Simulation summary

| compound | system | functional | remark | ΔE<sub>conv</sub> [eV] |
|---|---|---|---|---|
| bare rutile TiO2(110) | reaction Ti* + SiBr4(g) → [1 Si in Ti's place]* + TiBr4(g) at a top Ti atom (originally bonded to 5 O), 1.15 nm² cell | RPBE//r2SCAN+rVV10 | not checked against measurements; sensitive to the slab's thickness | -0.57 |